Simulation summary

At the DFT (LDA) level, tetragonal BaPbO₃ [#140] (remark: doubtful: it includes the strain energy of another functional's geometry) shows an energy relative to the Imma phase of 2.08 meV atom⁻¹.
According to DFT-r2SCAN, PbHfO3 [I4/mcm] has an energy relative to the Imma phase of 4.83 meV atom⁻¹.